{"compound": "otherwise bare Si0.5Ge0.5(001)-2×1 surface, biaxially strained by −2.0% to match the in-plane lattice of Si", "system": "reaction SiH2* → SiH* + H* (decomposition of an adsorbed fragment; the group's H moves to a surface Ge atom that is bonded to its site) bridging neighbouring atoms of two dimers in one row (Si and Si), periodic surface cell, 2.36 nm²", "method": "r2SCAN+rVV10", "remark": "one random arrangement of the alloy; the reference surface relaxed to a lower form", "TS distance between the H and Ge atoms that become bonded [angstrom]": 1.69, "d(Si–H) at the TS (bond cleaved) [angstrom]": 2.02, "lower bound on the imaginary frequency of the transition state [cm^-1]": 570}
{"compound": "otherwise clean Ge(001) surface in its 2×1 reconstruction under −1.5% in-plane strain", "system": "reaction SiH2* → SiH* + H* (decomposition of an adsorbed fragment; the group's H moves to a surface Ge atom that is two bonds from its site) bridging the two atoms of one dimer (Ge and Ge), periodic surface cell, 2.48 nm²", "method": "r2SCAN+rVV10", "TS distance between the H and Ge atoms that become bonded [angstrom]": 1.73, "d(Si–H) at the TS (bond cleaved) [angstrom]": 2.10, "lower bound on the imaginary frequency of the transition state [cm^-1]": 817}